Simulation summary

Formula & Space group & System & Theory & Electronic density of states near the Fermi level (within about 0.2 eV) [states/eV per atom] \\
\hline
AlBr2Pb2Pd3 & Imm2 & at 3 gigapascals & DFT-r2SCAN & 0.334 \\